Simulation summary

compound & symmetry & theory & refractive index n (λ → ∞) & clamped-ion dielectric permittivity ε(∞) & refractive index at 589 nm & long-wavelength birefringence & birefringence at 589 nm & direct absorption edge (α = 1 μm⁻¹) [eV] & measured \\
\hline
lead sulphide (PbS) & P63/mmc, no. 194 & r²SCAN shifted to the HSE06 gap+SOC & 3.19 & 10.2 & 4.03 & 0.659 & 1.707 & 1.21 & PbS (Fm-3m): refractive index = 4.3 (at 632 nm, 298 K); PbS (NaCl type, Fm-3m): electronic permittivity = 18.4 (77 K) \\